Formula & Symmetry & Theory & Remark & Largest atomic spin magnetic moment [Bohr magnetons] \\
\hline
ReAg2Cl6 & R-3 & optB86b-vdW & not the ground state & 2.294 \\